rVV10 gives lead on the antimony site (PbSb) in stibioclaudetite (SbAsO3) (on 1 of 8 sublattice sites) a substitution energy of 1.4 eV.
HSE06 gives substitutional titanium (TiSb) in rhombohedral elemental antimony [R-3m, #166] (on 1 of 32 sublattice sites) a substitution energy of 1.0 eV.